DFT results

[DFT (r2SCAN)] Aurivillius-phase SrBi2Ta2O9 (space group Cmc2_1, orthorhombic), Mn_{i}: Bader charge of the Mn atom (defect charge +7) = 2.02 e, Bader charge of the Mn atom (defect charge +6) = 2.02 e, Bader charge of the Mn atom (defect charge +5) = 1.97 e, Bader charge of the Mn atom (defect charge +4) = 1.88 e, Bader charge of the Mn atom (defect charge +3) = 1.71 e, Bader charge of the Mn atom (defect charge +2) = 1.56 e
[DFT (r2SCAN)] Al7 Ga1 N8 (space group Cm, monoclinic), Mn_{Al}, ordered compound, not a random alloy, Wyckoff site 4b, 4 × N at d_avg = 1.89 Å: Bader charge of the Mn atom (defect charge +2) = 1.69 e, Bader charge of the Mn atom (defect charge +1) = 1.63 e, Bader charge of the Mn atom (defect charge 0) = 1.51 e, Bader charge of the Mn atom (defect charge -1) = 1.28 e
[r²SCAN+rVV10] MnCl2(10-14), top Mn atom (originally bonded to 5 Cl) carrying 2 Me2amd (the surface has 2 Cl fewer; Me2amd = N,N'-dimethylacetamidinate), 1.58 nm² cell: Bader charge of the Mn atom = 1.43 e, total Bader charge of the ligands = -1.26 e, outward displacement of the Mn atom = 0.55 Å, length of the Mn atom's shortest bond to the surface = 2.54 Å, number of the Mn atom's remaining bonds to the surface = 2